Simulation summary

Na2MgSi2O6 (space group Fdd2) by r2SCAN -> modulus of rigidity (G) 37 GPa, E-modulus 94 GPa
Ga2SeS (space group P-3m1) by r2SCAN+rVV10 -> volume per atom 23.1 Å3/atom